{"formula": "(110) RuAl with 9.0 F nm⁻² on its terrace", "case": "etch step *RuF4 + *F → RuF5(g) (the Ru is an adatom, and takes F from the terrace), 1.00 nm² slab cell", "xc": "r2SCAN+rVV10", "remark": "other bonds change too; r2SCAN+rVV10's magnetism here may be an artefact", "Ru-F separation at the saddle point (bond formed in the reaction) [Å]": 2.40, "Al-F separation at the saddle point (bond broken in the reaction) [Å]": 1.73, "Ru-F separation at the saddle point (bond broken in the reaction) [Å]": 3.81, "ω_imag at the TS, lower bound on its absolute value [cm^-1]": 91}